Simulation summary

RbAgH2Br4 in I222, (010) surface, 12.1 Å film | HSE | EA 2.42 eV
Rb₂NiS₂, (010) film, around 11 Å in thickness, indices relative to the ordered structure's axes, outermost S exchanged for O | r²SCAN | EA 1.96 eV